hydroxylated monoclinic HfO2(-111), with 2.3 terminal OH and 2.3 bridging OH per nm², band of the antisymmetric Hf-O stretch of OH bonded to two Hf (mixed with the Hf-F stretch of F bonded to Hf and W; one mode per cell) at the reacting site after the step O-H* + WF6 → O-WF5* + HF, 1.3 nm² cell | r2SCAN+rVV10 (remark: other bonds also changed, which the equation doesn't show; the product may have lower forms; less sure, as it couples to atoms that were held) | assigned motion's contribution to the vibrational band 35 %
hydroxylated (101) face of α-cristobalite SiO2 with 4.9 OH nm⁻² present as single silanols, band of the bend of OH bonded to Si (mixed with the Si-O stretch of OH bonded to Si; motion of the slab's own bonds; the 3rd highest in wavenumber of 3 such; one mode per cell) at the reacting site before the step Mg-O-H* + HfCl4 → Mg-O-HfCl3* + HCl (earlier: MgCp2 binds at O-H and loses Cp as CpH, then H2O replaces the grafted group's Cp with OH, releasing CpH), 1.6 nm² cell | r2SCAN+rVV10 (remark: other bonds also changed, which the equation doesn't show) | assigned motion's contribution to the vibrational band 45 %
clean Si(111)-2×2 with adatoms, band of the Si-Si stretch of SiH2 bonded to C and Si (mixed with the motion of the slab's own bonds; one mode per cell) at the reacting site after the step SiH3CH3(g) → SiH2CH3* + H* (at an adatom and the nearest rest atom (bare Si and bare Si)), 1.5 nm² cell | r2SCAN+rVV10 (remark: the product may have lower forms) | assigned motion's contribution to the vibrational band 79 %
β-Si3N4(0001) with 6.0 NH2/nm² and 6.0 NH/nm², band of the symmetric Ru-C stretch of C bonded to O and Ru (one mode per cell) at the reacting site after the step Ru(chd)(CO)3 → Ru(chd)(CO)2* + CO (chd = 1,3-cyclohexadiene), 1.5 nm² cell | r2SCAN+rVV10 (remark: the product may have lower forms; less sure, as it couples to atoms that were held) | assigned motion's contribution to the vibrational band 67 %
adsorbate-free Al(111), band of the rock of CH3 bonded to N (mixed with the antisymmetric deformation of CH3 bonded to N; the highest in wavenumber of 3 such; 4 modes per cell) at the reacting site after the step Hf(NMe2)4 → Hf(NMe2)3* + NMe2*, 1.1 nm² cell | r2SCAN+rVV10 (remark: the product may have lower forms) | assigned motion's contribution to the vibrational band 67 %
(2×1) Ge(001) with H termination everywhere else, band of the twist of BH2 bonded to two Ge (mixed with the wag of H bonded to B and Ge; one mode per cell) at the reacting site after the step B2H6(g) → BH3* + BH3(g) (at the two atoms of one dimer (bare Ge and bare Ge)), 2.6 nm² cell | r2SCAN+rVV10 (remark: the product may have lower forms) | assigned motion's contribution to the vibrational band 57 %
(0001)-oriented α-Al2O3 with a hydroxylated surface (15.3 bridging OH sites/nm²), band of the symmetric Si-Cl stretch of Cl bonded to Si (mixed with the motion of the slab's own bonds; skeletal bend at Al bonded to six O; one mode per cell) at the reacting site after the step O-H* + Si(nPr)Cl3 → O-Si(nPr)Cl2* + HCl, 1.4 nm² cell | r2SCAN+rVV10 (remark: the product may have lower forms; less sure, as it couples to atoms that were held) | assigned motion's contribution to the vibrational band 44 %
adsorbate-free Ir(111), band of the bend of CH bonded to two C and Ir (mixed with the bend of CH bonded to two C and Pt; the 2nd highest in wavenumber of 6 such; one mode per cell) at the reacting site after the step Pt(MeCp)Me3 → Pt(MeCp)Me2* + Me*, 1.0 nm² cell | r2SCAN+rVV10 (remark: other bonds also changed, which the equation doesn't show; the product may have lower forms) | assigned motion's contribution to the vibrational band 44 %